{"compound": "beta-Ga2O3", "space_group": "C2/m", "system": "Be on Ga's site next to Li on Ga's site, charge 0, spin 1/2, on the Ga site with 4 O at a mean 1.84 Å and the Ga site with 4 O at a mean 1.84 Å, about C1 symmetry, nucleus: Li with 4 O at 1.85 to 2.10 Å, part of the defect, 1.93 Å from the atom with the most spin", "method": "PBEsol on HSE06 geometries", "⁷Li Fermi contact coupling A_iso [MHz]": -2.38, "axial component b of the ⁷Li hyperfine tensor (A∥ = A_iso + 2b) [MHz]": 1.94, "⁷Li quadrupole coupling constant (QCC) [MHz]": 0.24, "net spin within the atom's Voronoi cell [electrons]": -0.002}
{"compound": "gallium mononitride (GaN)", "system": "Li_Ga-H_i associate, charge +1, spin 1, about Cs symmetry, nucleus: Li with 4 N at 1.91 to 2.25 Å, 1 H at 2.01 Å and 3 Ga at 2.55 to 2.59 Å, part of the defect, 2.05 Å from the atom with the most spin", "method": "r²SCAN on HSE06 geometries", "⁷Li Fermi contact coupling A_iso [MHz]": -3.06, "axial component b of the ⁷Li hyperfine tensor (A∥ = A_iso + 2b) [MHz]": 1.73, "⁷Li quadrupole coupling constant (QCC) [MHz]": 0.22, "net spin within the atom's Voronoi cell [electrons]": 0.052}
{"compound": "aluminium nitride (AlN)", "system": "Ga_Al-Li_Al associate, charge 0, spin 1, about Cs symmetry, nucleus: Li with 4 N at 1.90 to 2.27 Å, part of the defect, 2.21 Å from the atom with the most spin", "method": "DD-PBE0 on HSE06 geometries", "⁷Li Fermi contact coupling A_iso [MHz]": -8.00, "axial component b of the ⁷Li hyperfine tensor (A∥ = A_iso + 2b) [MHz]": -1.50, "⁷Li quadrupole coupling constant (QCC) [MHz]": 0.42, "net spin within the atom's Voronoi cell [electrons]": 0.062}
{"compound": "indium gallium zinc oxide (InGaZnO4)", "space_group": "P2/m", "system": "Li_Zn-Mg_Zn associate, Ga and Zn ordered in rows, charge 0, spin 1/2, about C1 symmetry, nucleus: Li with 4 O at 1.94 to 2.03 Å, part of the defect, 2.03 Å from the atom with the most spin", "method": "HSE", "⁷Li Fermi contact coupling A_iso [MHz]": -2.93, "axial component b of the ⁷Li hyperfine tensor (A∥ = A_iso + 2b) [MHz]": 2.53, "⁷Li quadrupole coupling constant (QCC) [MHz]": -0.13, "net spin within the atom's Voronoi cell [electrons]": -0.005, "local p-channel spin population (PAW-sphere projection) [electrons]": -0.001}
{"compound": "monoclinic HfO2", "space_group": "P21/c", "system": "Ca on Hf's site next to interstitial Li, charge 0, spin 1/2, about C1 symmetry, nucleus: Li with 4 O at 1.88 to 1.99 Å, 1 Ca at 2.34 Å and 1 Hf at 2.61 Å, part of the defect, 3.93 Å from the atom with the most spin", "method": "DD-PBE0 on HSE06 geometries", "remark": "this charge is never the stable one", "⁷Li Fermi contact coupling A_iso [MHz]": -0.12, "axial component b of the ⁷Li hyperfine tensor (A∥ = A_iso + 2b) [MHz]": 0.36, "⁷Li quadrupole coupling constant (QCC) [MHz]": -0.45, "net spin within the atom's Voronoi cell [electrons]": 0.000}